{"compound": "gaseous MnCp(CO)(PH3)", "system": "name: carbonyl(cyclopentadienyl)(phosphine)manganese", "method": "r²SCAN-D4//ωB97X-D3(BJ)", "remark": "the singlet is spin-contaminated, so the true gap may differ much; a ground state's spin is unsure", "electronic energy of the singlet relative to the triplet [eV]": 0.25}
{"compound": "gaseous MnCp(CO)(NCMe)", "system": "name: (acetonitrile)(carbonyl)(cyclopentadienyl)manganese", "method": "B2GP-PLYP-D3(BJ)//ωB97X-D3(BJ)", "remark": "the singlet is spin-contaminated, so the true gap is probably about twice this; a ground state's spin is unsure; spin-contaminated", "electronic energy of the singlet relative to the triplet [eV]": -0.35}
{"compound": "gaseous MnCp(CO)(NH3)", "system": "name: ammine(carbonyl)(cyclopentadienyl)manganese", "method": "r²SCAN-D4//ωB97X-D3(BJ)", "remark": "the singlet is spin-contaminated, so the true gap is probably about twice this; a ground state's spin is unsure", "electronic energy of the singlet relative to the triplet [eV]": 0.18}